First-principles data

Compound	Symmetry	Functional	Calculated minimum direct band gap [eV]
SrAgTeF	P4/nmm	HSE06 hybrid DFT	2.384